SevenNet-0 (machine-learned potential) run on Ag₃PO₄ (silver(I) phosphate) [I4̄2m] finished: formation energy per atom = -1.10 eV per atom [experiment: Ag3PO4 (cubic, P-43n): formation enthalpy = -990 kJ/mol (298 K)]
PBEsol run on Sr₄MgO₅ [I4/mmm] finished: formation energy per atom = -2.69 eV per atom
LDA run on NpSbSe [P4/nmm] finished: net spin moment = 1.24 μB per atom
r²SCAN run on CrFe₅In₂ [I4/mmm] (remark: doubtful) finished: elastic stiffness coefficient c44 = 52.05 GPa, largest single-site spin moment (m_max) = 2.949 μ_B
HISS run on As₃SeS₂Cl₃ [P1], P1 ordered phase, 53% dissimilar pairs finished: hole conductivity effective mass (directional harmonic mean) = 1.135 m_0
HISS+SOC run on C₄H₆AuF₆N₂P [Pa3̄], +2% axial strain in the [110] direction (remark: doubtful: the cells may differ in a second way, such as a distortion that only some of them made, so their differences needn't come from the stated change) finished: calculated minimum direct energy gap = 6.095 eV
HSEsol run on BaAu₃Cu₂ [P6/mmm] (remark: doubtful: it relaxed to a cell whose proportions differ from the given one's by over 8%) finished: calculated electronic band gap = 0.00 eV
BEEF-vdW run on BaSrMnZn₂As₂O₂ [I4mm] (remark: doubtful: it includes the strain energy of another functional's geometry) finished: formation energy per atom = -1.36 eV per atom
r²SCAN run on Zn₆S₅Te [C2] finished: hole conductivity effective mass (directional harmonic mean) = 0.398 m_0
EAM (force field) run on Co₃Ag₂Cu₂ [I4mm] finished: Voigt–Reuss–Hill shear modulus = 42.03 GPa, Hill-averaged Young's modulus = 114.1 GPa, elastic stiffness coefficient c11 = 197.9 GPa, elastic stiffness coefficient c12 = 77.99 GPa, elastic stiffness coefficient c13 = 121.5 GPa, elastic stiffness coefficient c33 = 158.2 GPa
PBEsol run on NbCo₃Ge₂ [P6₃/mmc] finished: average DOS within approximately ±0.4 eV of the Fermi level = 0.722 states/eV per atom, degree of spin polarisation around EF = 3.61 %, largest single-site spin moment (m_max) = 0.078 μ_B
OFR2 run on BeZnSe2 [Cm], +1.6% uniaxial strain along [010] finished: calculated minimum direct energy gap = 2.553 eV
LDA run on CuCNTe [P63mc] finished: formation energy per atom = 0.37 eV per atom
MACE-MPA-0 (machine-learned potential) run on Co₈Ga [I4/mmm] finished: bulk elastic modulus = 180 GPa
PBEsol run on SrSc₂S₃O [Cmc2₁] finished: calculated electronic band gap = 0.74 eV
LDA run on Co₂NiGa [P4/mmm] finished: formation energy per atom = -0.15 eV per atom
PET-MAD-S 1.6 (machine-learned potential) run on BeZn₃Se₄ [P4̄3m] finished: mean atomic volume = 21.2 Å^3/atom
HSE06 run on Ba₂HfSe₄ [P2₁/m] finished: calculated minimum direct energy gap = 2.999 eV
r²SCAN run on NiNb₄ [C2/m], constrained to the WNb₄ lattice finished: average nearest-neighbour interatomic distance = 2.762 Å, mean Ni-site bond distance (CN = 8) = 2.822 Å
revTPSS run on PbBiPO₆ [P312], constrained to the BaBiPO₆ lattice finished: calculated electronic band gap = 1.19 eV
r²SCAN run on La₂Pt₄InSi₃ [P4̄m2] (remark: doubtful) finished: average DOS within approximately ±0.2 eV of the Fermi level = 0.457 states/eV per atom
r²SCAN run on In4Ga3AlAs8 [P-4m2], on the lattice of In4Ga3AlSb8 finished: average nearest-neighbour interatomic distance = 2.720 Å, mean As-site bond distance (CN = 4) = 2.752 Å
r²SCAN run on Zr₃TiC₂In₂ [P3m1] finished: elastic stiffness coefficient c33 = 237.6 GPa, elastic stiffness coefficient c44 = 81.76 GPa, polycrystalline Poisson's ratio ν (Hill average) = 0.208, longitudinal wave speed cL in a polycrystal = 6.069 km s⁻¹, transverse acoustic velocity vT in polycrystalline form = 3.683 km s⁻¹, Debye temperature from elastic constants = 466.0 K
SevenNet-l3i5 (machine-learned potential) run on In₂AlSb₃ [Cmmm] finished: formation energy per atom = 0.03 eV per atom
HSE06 run on PtCuGaAl [F-43m] finished: mean atomic volume = 14.0 Å^3/atom
CHGNet 0.3.0 (machine-learned potential) run on W₄BC [P2/c], (100) biaxial strain, ε = -1.5% finished: energy relative to the unstrained structure = 2.934 meV/atom, mean in-plane stress (negative in compression) = -2.483 GPa
PBEsol run on VMoNi8 [P4/m], -1.6% uniaxial strain along [100] finished: average DOS within approximately ±0.2 eV of the Fermi level = 1.188 states/eV per atom, energy relative to the unstrained structure = 1.731 meV/atom, axial stress under uniaxial loading (tensile positive) = -2.919 GPa
PET-OMAD-S (machine-learned potential) run on Hf₃Ti₃CoSeS [P6̄], (0001) biaxial strain, ε = -0.8% finished: mean atomic volume = 15.8 Å^3/atom
r2SCAN-L run on K₂HfRuO₆ [Fm3̄m] finished: mean atomic volume = 12.7 Å^3/atom
r²SCAN run on thortveitite-type indium pyrosilicate finished: electron effective mass = 0.38 m_0
PBEsol run on Co5NiO8 [F-43m] (remark: doubtful: the cell isn't fully relaxed) finished: average DOS within approximately ±0.4 eV of the Fermi level = 0.610 states/eV per atom, degree of spin polarisation around EF = -49.67 %, largest single-site spin moment (m_max) = 2.287 μ_B
PET-OMAD-S (machine-learned potential) run on RbRhS₂ [R3m] finished: bulk elastic modulus = 70 GPa